We ran r2SCAN on an O atom (bonded to 3 In and 1 Ga at 1.83 to 2.60 Å) (the higher in coupling of 2 such) in amorphous In-Ga mixed oxide with a molar In-to-Ga ratio of 2:1 (defect-free, quenched sample 2) (remark: such values missed their lab check; a learned potential made the glass) and found that its ¹⁷O quadrupole coupling constant (C_Q) is -3.42 MHz and its electric field gradient asymmetry parameter is 0.41.

When one Rh atom on free-standing graphene with a single C vacancy, at 2% biaxial tension (where it lands, in a periodic sheet of 71 atoms) is calculated with r2SCAN+rVV10, the work function Φ from the vacuum level on the atom's side is 4.12 eV.

When the reaction Ir(CH2CHCH2)(CO)3* + H* → Ir(CO)3* + CH3CHCH2* on Ir(211) is calculated with harmonic transition-state theory on r2SCAN+rVV10//rev-vdW-DF2 (remark: the same calculation in rev-vdW-DF2 missed its lab check on barriers; a lower minimum lies just before the saddle; only an estimate, as no saddle converged), the 200 °C forward rate constant per site at unit coverages, log10(k/s⁻¹) is 6.5, the 300 °C forward rate constant per site at unit coverages, log10(k/s⁻¹) is 7.9 and the 400 °C forward rate constant per site at unit coverages, log10(k/s⁻¹) is 8.9.

When a C atom (bonded to 3 H and C; one of 3 alike) of intact adsorbed tBuCOOH on Ru(0001), with a quarter layer of O in hcp hollows (2×2) (coverage 0.99 per nm²) is calculated with r2SCAN+rVV10, the r(C-H) is 1.09 Å, the bonded C–C distance is 1.53 Å and the height above the topmost non-hydrogen atom of the adsorbate-free surface is 4.4 Å.

We ran rev-vdW-DF2//r2SCAN+rVV10 on the etch step (*Ge)(*GeCl)(*Si)SiCl + Cl(g) → (*Ge)(*Si)SiCl2 + *GeCl• (Cl• breaking the Si-Ge dimer bond, from the Si side) on Cl-terminated Si0.5Ge0.5(100)-(2×1) surface with one Cl per dimer atom (1.22 nm² cell) (remark: not checked against measurements; one random arrangement of the alloy; without the halogen atom's spin-orbit coupling) and found that its E_ads of the reactant prior to reaction (more negative = stronger binding) is -0.36 eV and its reaction energy from the separated reactants to the product is -1.91 eV.

When dissociation of adsorbed SiHF into SiF* and H* on Si-terminated CoSi2(111) is calculated with optB88-vdW//rev-vdW-DF2 (remark: the same calculation in rev-vdW-DF2 missed its lab check), the transition-state energy relative to the adsorbed reactant is 1.04 eV.

We ran B2GP-PLYP-D3(BJ)//ωB97X-D3(BJ) on the gas-phase reaction e + Bi(OH)3 → OH⁺ + Bi(OH)2 + 2e (remark: not checked against measurements) and found that its thermodynamic threshold energy at 0 K is 16.30 eV.

When a C atom (bonded to 3 H and C; 0.9 Å above the adsorbate-free surface's top heavy atom) of intact adsorbed iPrOH on dried amorphous SiO2, with strained, exposed Si and 1.4 free OH per nm² (coverage 0.69 per nm²) is calculated with r2SCAN+rVV10 (remark: one small patch, and a learned potential made the glass; the surface is metastable, as it has a lower form; at best metastable, as a reacted form is lower), the r(C-H) is 1.09 Å and the bonded C–C distance is 1.51 Å.

When a single H2S molecule on a suspended graphene membrane with one hydrogen-passivated pore (six atoms of one ring removed, 6 edge sites, one H per site) is calculated with RPBE-D3(0) on r2SCAN+rVV10 geometries (remark: r2SCAN+rVV10 missed its lab check on the few such cases measured; partly strain, at r2SCAN+rVV10's lattice constant), the relative energy of the membrane-crossing TS (free gas + sheet = 0) is 2.59 eV and the penetration barrier relative to the physisorption minimum is 2.90 eV.

When AlF2I* → AlF2* + I* on Al/Ni-terminated NiAl(110) is calculated with harmonic transition-state theory on r2SCAN+rVV10//rev-vdW-DF2 (remark: the same calculation in rev-vdW-DF2 missed its lab check on barriers; a bond is so stretched that an adsorbate may be little more than its pieces), the log10 of the rate constant of the forward reaction in s⁻¹ at 200 °C is 9.9, the log10 of the rate constant of the forward reaction in s⁻¹ at 300 °C is 10.4 and the log10 of the rate constant of the forward reaction in s⁻¹ at 400 °C is 10.7.

When the gas-phase ion-pair formation e⁻ + AlHMeCl → AlMeCl⁺ + H⁻ + e⁻ is calculated with r2SCAN-D4//ωB97X-D3(BJ) (remark: not checked against measurements), the thermodynamic threshold energy at 0 K is 9.78 eV.

When wurtzite AlN with Mg on 4.17% of the cation sites and Zr on 4.17% of the cation sites (stress-free, one quasi-random Al44Mg2Zr2N48 cell) is calculated with HSE06 (remark: the same calculation in r2SCAN+rVV10 missed its lab check), the high-frequency dielectric constant perpendicular to the c axis is 4.27 and the ε∞,∥ is 4.47.